At the r²SCAN+rVV10 level, Pca2₁ HfO<sub>2</sub> with 6.25% Gd on cation sites, compensated by vacancies on 1.56% of O sites (clamped to the polar phase's (111) plane at +2% biaxial strain, in its own lowest orientation, one quasi-random Hf30Gd2O63 cell) shows an effective coordination of Gd atoms of 6.4, a mean bond length at Gd sites of 2.309 angstrom, an effective coordination of Hf atoms of 6.5, a mean bond length at Hf sites of 2.137 angstrom, an effective coordination of O atoms of 3.3 and a mean bond length at O sites of 2.144 angstrom.